First-principles data

According to DD-RSH-CAM, BaPb3O4 (space group I4mm, tetragonal) has a computed band gap of 3.33 eV.
According to DFT-r2SCAN, Rb2K2BeAs2 (space group R-3m, rhombohedral) has a computed band gap of 1.14 eV.